Simulation summary

rhombohedral ScRh3Si7 (R-3c, #167) / r²SCAN / a-axis length of the hexagonal cell: 7.527 Å / c_hex: 19.632 Å